Calculated properties

NaLiSiH6 in P312, neutral Na-on-Si antisite, 72 atoms/cell by r2SCAN (remark: doubtful: the moment doesn't fit the electron count, so bands are partly filled on this k-mesh) => net spin magnetization integrated over the cell 0.556 Bohr magnetons, highest spin moment of any atom 0.050 Bohr magnetons
LaRh2 in P63/mmc, (10-10) face, 9.3 Å thick film by HSE06 => theoretical E_gap 0.0 eV [measured: bulk LaRh2 (Fd-3m): band gap 0 eV (a metal, no gap)]